DFT results

* the aqueous cleavage of the Si-N bond of SiF3-NHSiH3 (a cluster model of silicon nitride) by two HF, 3 further explicit waters, etchant at 1 mol/L, its parts already together, associative path: PBE0-D3(BJ)/SMD//B3LYP-D4 (remark: this method missed its lab check; in ωB97M-V/SMD it lies below a neighboring minimum, so is no barrier from that side) relative Gibbs energy of TS2 (hydrogen transfer, 25 °C, separated reactants as zero) 5.4 kJ/mol
* Si–O bond cleavage in the low-k organosilicate cluster model Si(OSiH₃)₂(CH₃)–OSiH₃ by HF with HCl in aqueous solution, extra explicit H2O: 3, etchant: 1 mol/L, preassociated, mechanism: associative: ωB97M-V/C-PCM//B3LYP-D4 (remark: this method missed its lab check; in ωB97M-V/SMD it lies below a neighboring minimum, so is no barrier from that side) G(TS2) − G(separated reactants) for the Si–O bond-breaking step at 25 °C 52.6 kJ/mol
* aqueous cleavage of the Si-Si bond of SiF-Si at a corner of a ten-atom cage cut from silicon and capped with H, as on a (111) face (a cluster model of silicon) by HF, associative pathway, 3 additional explicit waters, etchant concentration 1 mol/L: LC-ωPBE-D3(BJ)/SMD//B3LYP-D4 (remark: this method missed its lab check; no saddle was found, so a constrained structure stands in for it) free energy of the second transition state (Si–Si bond breaking) with respect to the isolated reactants at 25 °C 115.5 kJ/mol
* aqueous oxidation of the Si-Si bond of SiHF-Si on an edge of a ten-atom cage cut from silicon and capped with H, as on a (100) face (a cluster model of silicon) by peracetic acid, explicit solvation by 3 extra waters, 1 molar etchant, oxidation in more than one elementary step: ωB97M-V/C-PCM//B3LYP-D4 (remark: this method missed its lab check; a structure keeps a stray imaginary mode) ΔG‡ of TS2 measured from the separated reactants at 25 °C (Si–O formation with Si–Si and O–O scission and 2 H transfers) 86.8 kJ/mol
* hydrolytic cleavage of the silicon–germanium bond of the SiGe model compound SiH(GeH₃)(SiH₃)-GeH₃ by H2O in an aqueous medium, microsolvated by 3 additional waters, in pure water, associative channel: PBE0-D3(BJ)/SMD//B3LYP-D4 (remark: this method missed its lab check; no saddle was found, so a constrained structure stands in for it) G(TS2) − G(separated reactants) for the Si–Ge bond-breaking step at 25 °C 124.1 kJ/mol
* silicon nitride wet-etch step in which aqueous H₃O⁺ breaks the Si-N bond of the model cluster Si(NHSiH₃)(OH)₂-NHSiH₃ by acid hydrolysis, associative pathway, 3 additional explicit waters, etchant concentration 1 mol/L: ωB97M-V/SMD//B3LYP-D4 (remark: this method missed its lab check; in ωB97M-V/SMD it lies below a neighboring minimum, so is no barrier from that side) relative Gibbs energy of TS2 (hydrogen transfer, 25 °C, separated reactants as zero) 35.5 kJ/mol, ΔG(separated reactants → H-transfer TS3) at 25 °C 45.2 kJ/mol
* the aqueous cleavage of the Si-H bond of Si(SiH3)3-H (a cluster model of silicon) by NH3, 3 further explicit waters, etchant at 1 mol/L, direct path with no adduct: ωB97M-V/C-PCM//B3LYP-D4 (remark: this method missed its lab check; in ωB97M-V/SMD it lies below a neighboring minimum, so is no barrier from that side) relative Gibbs energy of TS2 (hydrogen transfer, 25 °C, separated reactants as zero) 165.0 kJ/mol
* H₃PO₄-assisted SiH(OH)₂-NHSiH₃ + H2O reaction (aqueous Si–N cleavage, silicon nitride cluster model), associative pathway, 3 additional explicit waters, etchant concentration 1 mol/L: ωB97M-V/SMD//B3LYP-D4 (remark: this method missed its lab check; in ωB97M-V/SMD it lies below a neighboring minimum, so is no barrier from that side) relative Gibbs energy of TS2 (hydrogen transfer, 25 °C, separated reactants as zero) 16.3 kJ/mol
* aqueous etch step in which H2O, aided by the F⁻ ion, breaks the Si-O bond of the SiO₂ model cluster Si(OH)₂F-OSiH₃, associative pathway, 3 additional explicit waters, etchant concentration 1 mol/L: r2SCAN-D4/SMD//B3LYP-D4 (remark: this method missed its lab check; in ωB97M-V/SMD it lies below a neighboring minimum, so is no barrier from that side; the vibrations don't confirm a saddle) relative Gibbs energy of TS2 (hydrogen transfer, 25 °C, separated reactants as zero) 26.9 kJ/mol
* reaction of HF(aq) with the low-k SiOCH model cluster Si(CH₃)(OH)₂-OSiH₃ that cleaves the Si–O bond, associative pathway, 3 additional explicit waters, etchant concentration 1 mol/L: PBE0-D3(BJ)/SMD//B3LYP-D4 (remark: this method missed its lab check; in ωB97M-V/SMD it lies below a neighboring minimum, so is no barrier from that side) relative Gibbs energy of TS2 (hydrogen transfer, 25 °C, separated reactants as zero) 58.4 kJ/mol, free energy of the third transition state (Si-O bond breaking) with respect to the isolated reactants at 25 °C 49.7 kJ/mol
* Ge-O bond breaking by HCl(aq) in GeO₂ modeled as a GeCl₂(OH)-OGeH₃ cluster, extra explicit H2O: 3, etchant: 1 mol/L, preassociated, mechanism: associative: LC-ωPBE-D3(BJ)/SMD//B3LYP-D4 (remark: this method missed its lab check; in ωB97M-V/SMD it lies below a neighboring minimum, so is no barrier from that side) relative Gibbs energy of TS2 (hydrogen transfer, 25 °C, separated reactants as zero) 28.5 kJ/mol
* Si–Si backbond rupture by F⁻ in an aqueous medium at a Si(100) site modeled as SiH(OH)-Si on an edge of a Si10 cage with H termination, associative pathway, 3 additional explicit waters, etchant concentration 1 mol/L: r2SCAN-D4/SMD//B3LYP-D4 (remark: this method missed its lab check; no saddle was found, so a constrained structure stands in for it) free energy of the second transition state (Si–Si bond breaking) with respect to the isolated reactants at 25 °C 37.8 kJ/mol
* Ge-H bond oxidation by H₂O₂ in water (SiGe cluster model Ge(SiH₃)₂F-H), explicit solvation by 3 extra waters, 1 molar etchant, oxidation in more than one elementary step: ωB97M-V/C-PCM//B3LYP-D4 (remark: this method missed its lab check; probably too high, as this functional overestimates saddles with a long O-O bond) Gibbs energy of the second transition state relative to the separated reactants (Ge-O forms, H-O forms, Ge-H breaks and O-O breaks, 25 °C) 142.8 kJ/mol
* aqueous cleavage of the Si-O bond of SiF3-OSO2OH (a cluster model of SiO2 in sulfuric acid) by acid hydrolysis with H3O⁺, associative pathway, 3 additional explicit waters, etchant concentration 1 mol/L: PBE0-D3(BJ)/SMD//B3LYP-D4 (remark: this method missed its lab check; no saddle was found, so a constrained structure stands in for it; probably too high, as the hydronium must stay beside the bond) ΔG of TS2 vs. separated reactants (Si–O formation, 25 °C) 19.9 kJ/mol
* reaction Si(OH)₃-OSi(OH)₃ + HF + HCl (aq, Si-O cleavage, SiO₂ cluster model), extra explicit H2O: 3, etchant: 1 mol/L, preassociated, mechanism: associative: ωB97M-V/C-PCM//B3LYP-D4 (remark: this method missed its lab check; in ωB97M-V/SMD it lies below a neighboring minimum, so is no barrier from that side) relative Gibbs energy of TS2 (hydrogen transfer, 25 °C, separated reactants as zero) 25.7 kJ/mol
* the aqueous cleavage of the Ge-O bond of Ge(OH)3-OH by F⁻, 3 further explicit waters, etchant at 1 mol/L, associative path: PBE0-D3(BJ)/SMD//B3LYP-D4 (remark: this method missed its lab check; in ωB97M-V/SMD it lies below a neighboring minimum, so is no barrier from that side) free energy at 25 °C of the second activated complex (2 hydrogen transfers) relative to the sum of the individual reactant free energies 62.0 kJ/mol
* aqueous cleavage of the Si-N bond of SiCl(OH)2-NHSiH3 (a cluster model of nitride with leftover Cl) by HF, associative pathway, 3 additional explicit waters, etchant concentration 1 mol/L: r2SCAN-D4/SMD//B3LYP-D4 (remark: this method missed its lab check; in ωB97M-V/SMD it lies below a neighboring minimum, so is no barrier from that side) relative Gibbs energy of TS2 (hydrogen transfer, 25 °C, separated reactants as zero) 1.8 kJ/mol
* aqueous Si(SiH₃)₃–Br + F⁻ reaction (Si–Br scission, cluster model of Si after halogen etching), associative pathway, 3 additional explicit waters, etchant concentration 1 mol/L: PBE0-D3(BJ)/SMD//B3LYP-D4 (remark: this method missed its lab check; no saddle was found, so a constrained structure stands in for it) G(TS2) − G(separated reactants) for the Si–Br bond-breaking step at 25 °C 18.4 kJ/mol
* combined attack of HF and H₃O⁺ on a GeCl(OH)₂-OGeH₃ cluster representing GeO₂ with Ge–O bond rupture in aqueous medium, extra explicit H2O: 3, etchant: 1 mol/L, preassociated, mechanism: associative: ωB97M-V/SMD//B3LYP-D4 (remark: this method missed its lab check; in ωB97M-V/SMD it lies below a neighboring minimum, so is no barrier from that side) relative Gibbs energy of TS2 (hydrogen transfer, 25 °C, separated reactants as zero) 14.4 kJ/mol
* the aqueous cleavage of the Si-O bond of SiH(SiH3)2-OH (a cluster model of silicon) by HF with H3O⁺, 3 further explicit waters, etchant at 1 mol/L, its parts already together, associative path: LC-ωPBE-D3(BJ)/SMD//B3LYP-D4 (remark: this method missed its lab check; no saddle was found, so a constrained structure stands in for it) G(TS2) − G(separated reactants) for the Si–O bond-breaking step at 25 °C 33.2 kJ/mol
* aqueous reaction in which H₂O₂ oxidizes GeF₃-H at its Ge–H bond, explicit solvation by 3 extra waters, 1 molar etchant, oxidation in more than one elementary step: ωB97M-V/C-PCM//B3LYP-D4 (remark: this method missed its lab check; in ωB97M-V/SMD it lies below a neighboring minimum, so is no barrier from that side) relative Gibbs energy of TS2 (hydrogen transfer, 25 °C, separated reactants as zero) 34.2 kJ/mol
* the aqueous cleavage of the Si-O bond of Si(OH)2-O in the ring Si(OH)2O(Si(OH)2O)3 (a cluster model of SiO2) by water, 3 further explicit waters, in pure water, associative path: LC-ωPBE-D3(BJ)/SMD//B3LYP-D4 (remark: this method missed its lab check; in ωB97M-V/SMD it lies below a neighboring minimum, so is no barrier from that side) relative Gibbs energy of TS2 (hydrogen transfer, 25 °C, separated reactants as zero) 67.1 kJ/mol, Gibbs free energy change at 25 °C on going from the separated reactants to transition state 4 (breaking of the Si-O bond) 60.5 kJ/mol
* silicon nitride wet-etch step in which aqueous H₃O⁺ breaks the Si-N bond of the model cluster Si(NH₂)₂F-NH₂ by acid hydrolysis, associative pathway, 3 additional explicit waters, etchant concentration 1 mol/L: ωB97M-V/C-PCM//B3LYP-D4 (remark: this method missed its lab check; in ωB97M-V/SMD it lies below a neighboring minimum, so is no barrier from that side) relative Gibbs energy of TS2 (hydrogen transfer, 25 °C, separated reactants as zero) -19.5 kJ/mol, G(TS3, 2 H transfers) − ΣG(isolated reactants) at 25 °C -20.3 kJ/mol
* aqueous cleavage of the B-O bond of [B(OH)F2-OSiH3]⁻ (a cluster model of borosilicate glass) by HF with H3O⁺, 3 further explicit waters, etchant at 1 mol/L, its parts already together, dissociative path: DLPNO-CCSD(T)/CBS//B3LYP-D4 plus ωB97M-V/SMD solvation (remark: this method missed its lab check; no saddle was found, so a constrained structure stands in for it) ΔG(separated reactants → TS2) for B–F bond formation with transfer of H at 25 °C 30.8 kJ/mol